DFT results

Formula  Symmetry  System  Functional  Remark  Result
Tl$_2$HfSe$_3$  P2$_1$/m, No. 11  Se interstitial (Se$_\text{i}$), at the allowed chemical potentials that minimize its formation energy  r2SCAN+rVV10 with HSE06 band edges  further charges may be stable  formation energy E$_f$ of the defect with charge 0 for a Fermi level at the top of the valence band 1.27 eV; formation energy E$_f$ of the defect with charge -1 for a Fermi level at the top of the valence band 2.16 eV; formation energy E$_f$ of the defect with charge -2 for a Fermi level at the top of the valence band 2.64 eV
BiAl2S4  P4/nnc  F on S's site, in the growth that favours it most  r2SCAN with HSE06 band edges  -  formation energy E$_f$ of the defect with charge +1 for a Fermi level at the top of the valence band -0.41 eV; formation energy E$_f$ of the defect with charge 0 for a Fermi level at the top of the valence band 1.93 eV; formation energy E$_f$ of the defect with charge -1 for a Fermi level at the top of the valence band 4.30 eV
Sr$_5$Ga$_6$O$_{14}$  P2$_1$/c, No. 14  Mg incorporated on the Ga sublattice (Mg$_\text{Ga}$), Wyckoff position 4e (0.27, 0.09, 0.75), at the chemical potential limit most favorable to the defect  r2SCAN with HSE06 band edges  -  formation energy E$_f$ of the defect with charge +2 for a Fermi level at the top of the valence band 1.12 eV; formation energy E$_f$ of the defect with charge 0 for a Fermi level at the top of the valence band 1.49 eV; formation energy E$_f$ of the defect with charge -1 for a Fermi level at the top of the valence band 2.87 eV
AgAlSeS  Cc, No. 9  Sr incorporated on the Ag sublattice (Sr$_\text{Ag}$), at the allowed chemical potentials that minimize its formation energy  r2SCAN with HSE06 band edges  -  formation energy E$_f$ of the defect with charge +1 for a Fermi level at the top of the valence band 0.20 eV; formation energy E$_f$ of the defect with charge 0 for a Fermi level at the top of the valence band 2.84 eV; formation energy E$_f$ of the defect with charge -1 for a Fermi level at the top of the valence band 5.90 eV
Na8GeAs4  Fd-3m  Mg on Na's site, site 16c at 0 0 0, in the growth that favours it most  r2SCAN with HSE06 band edges  -  formation energy E$_f$ of the defect with charge +1 for a Fermi level at the top of the valence band 0.12 eV; formation energy E$_f$ of the defect with charge 0 for a Fermi level at the top of the valence band 0.81 eV
Ga$_2$TeS$_2$  Cc, No. 9  N incorporated on the S sublattice (N$_\text{S}$), Wyck. 4a, frac. coords. 0.03 0.41 0.11, most defect-favoring growth limit  r2SCAN+rVV10 with HSE06 band edges  further charges may be stable  formation energy E$_f$ of the defect with charge 0 for a Fermi level at the top of the valence band 2.72 eV; formation energy E$_f$ of the defect with charge -1 for a Fermi level at the top of the valence band 2.98 eV
Sc$_2$Te$_3$  Fddd, No. 70  F incorporated on the Te sublattice (F$_\text{Te}$), Wyckoff position 16e (0.38, 0.12, 0.12), at the chemical potential limit most favorable to the defect  r2SCAN+rVV10 with HSE06 band edges  -  formation energy E$_f$ of the defect with charge +1 for a Fermi level at the top of the valence band 0.91 eV; formation energy E$_f$ of the defect with charge 0 for a Fermi level at the top of the valence band 1.50 eV
Ca5Bi3F  I4/mcm  Bi vacancy, site 8h at 0.34 0.84 0, in the growth that favours it most  r2SCAN+rVV10 with HSE06 band edges  further charges may be stable  formation energy E$_f$ of the defect with charge +3 for a Fermi level at the top of the valence band 1.24 eV; formation energy E$_f$ of the defect with charge +2 for a Fermi level at the top of the valence band 0.71 eV; formation energy E$_f$ of the defect with charge +1 for a Fermi level at the top of the valence band 0.76 eV; formation energy E$_f$ of the defect with charge 0 for a Fermi level at the top of the valence band 1.18 eV
AgCd$_2$AlTe$_4$  I-42m, No. 121  N incorporated on the Te sublattice (N$_\text{Te}$), at the allowed chemical potentials that minimize its formation energy  r2SCAN+rVV10 with HSE06 band edges  -  formation energy E$_f$ of the defect with charge +1 for a Fermi level at the top of the valence band 5.20 eV; formation energy E$_f$ of the defect with charge 0 for a Fermi level at the top of the valence band 4.49 eV; formation energy E$_f$ of the defect with charge -1 for a Fermi level at the top of the valence band 4.55 eV
MgHgSi2P4  I-4  Li on Mg's site, in the growth that favours it most  r2SCAN with HSE06 band edges  -  formation energy E$_f$ of the defect with charge +1 for a Fermi level at the top of the valence band 1.49 eV; formation energy E$_f$ of the defect with charge 0 for a Fermi level at the top of the valence band 1.32 eV; formation energy E$_f$ of the defect with charge -1 for a Fermi level at the top of the valence band 1.46 eV
Sr$_2$PO$_3$N  Pnma, No. 62  La incorporated on the Sr sublattice (La$_\text{Sr}$), 4c site (0.01, 0.25, 0.2), most favorable growth conditions for this defect  r2SCAN with HSE06 band edges  further charges may be stable  formation energy E$_f$ of the defect with charge +1 for a Fermi level at the top of the valence band -2.46 eV
cubic InAs  F-43m, No. 216  antisite As on the In sublattice (As$_\text{In}$), at the allowed chemical potentials that minimize its formation energy  r2SCAN+rVV10 with HSE06 band edges  further charges may be stable  formation energy E$_f$ of the defect with charge +2 for a Fermi level at the top of the valence band 0.69 eV; formation energy E$_f$ of the defect with charge +1 for a Fermi level at the top of the valence band 0.84 eV